Computed values

When an O atom (of a hydroxyl; neighbours Ga at 1.92 Å (which has 4 O), Ga at 1.99 Å (5 O); H at 0.981 Å; 0.98 Å from the defect) at interstitial H (charge +1; as a hydroxyl; nearest metals Ga at 2.4 Å, Ga at 2.4 Å, Ga at 2.7 Å, Ga at 2.8 Å and Ga at 3.2 Å) in amorphous In-Ga-Zn oxide (In:Ga:Zn = 1:2:1) is calculated with r²SCAN with a full core hole (remark: such values missed their lab check; a learned potential made the glass; includes a lasting rearrangement of the glass), the O K-edge absorption onset shift relative to the same atom without the defect is 0.85 eV and the O K-edge absorption centroid shift relative to the same atom without the defect is 0.76 eV.
When subsurface interstitial H under the Ni-terminated δ-Ni2Si(100) surface (axes b < a < c, 1.9 H atoms/nm², most stable site up to 2.15 Å deep) is calculated with BEEF-vdW on rescaled rev-vdW-DF2 geometries (remark: the same calculation in rev-vdW-DF2 missed its lab check on pure metals), the energy relative to the H adatom is 0.92 eV.
When an O atom (bonded to 3 Ga; 3.69 Å from the defect) (the lower in coupling of 2 such) at interstitial H (charge -1; as H on metal; nearest metals Ga at 1.5 Å, Ga at 2.9 Å, Ga at 2.9 Å, Ga at 3.0 Å and Ga at 3.3 Å) in Ga2O3 in the amorphous state is calculated with HSE06 on r²SCAN geometries (remark: such values missed their lab check; a learned potential made the glass; usually not the lowest form at this charge), the nuclear quadrupole coupling constant C_Q of ¹⁷O is 5.23 MHz.
When the gas-phase reaction SiH3(NsBu2) + HF → SiH2F(NsBu2) + H2 is calculated with ωB97M-V//PBE0-D3(BJ), the heat of reaction at 298 K (ΔH, negative if exothermic) is -146.3 kJ mol⁻¹, the G(products) − G(reactants) at 298 K and 1 bar is -136 kJ mol⁻¹, the G(products) − G(reactants) at 500 K and 1 bar is -130 kJ mol⁻¹ and the G(products) − G(reactants) at 700 K and 1 bar is -124 kJ mol⁻¹.
We ran scalar-relativistic CCSD(T) on the niobium–mercury neutral-atom pair in isolation (pair energy minus the sum of the isolated-atom energies, lowest state found) (remark: not checked against measurements) and found that its E_int at R = 0.35 Å is 10984.9 eV, its E_int at R = 0.9 Å is 437.0 eV, its E_int at R = 1 Å is 271.4 eV, its E_int at R = 1.1 Å is 173.3 eV, its E_int at R = 1.2 Å is 113.0 eV and its E_int at R = 1.3 Å is 74.93 eV.
When spinel Rh2CuS4 (space group Fd-3m) (relaxed using the r2SCAN functional) is calculated with HSE, the ρ₀λ product (constant mean free path approximation) is 24.3 ×10⁻¹⁶ Ω m².
When the gas-phase dissociation RuCl2(CO)2 → RuCl(CO)2 + Cl is calculated with B2GP-PLYP-D3(BJ)//ωB97X-D3(BJ) (remark: not checked against measurements), the BDE at 0 K is 2.81 eV.
When aluminum substituting for germanium in argutite (GeO2) (net charge -1 per defect, number density 1 x 10^20/cm^3, scattering by free charge carriers excluded) is calculated with HSE06 (partly with r²SCAN force constants) + T-matrix and Boltzmann transport (remark: the same calculation in r2SCAN missed its lab check on dopants that give free carriers; the defect's scattering is probably a little low), the 300 K lattice thermal conductivity k_⊥c is 41.0 W/mK and the c-axis lattice thermal conductivity κ_L at 300 K is 64.8 W/mK.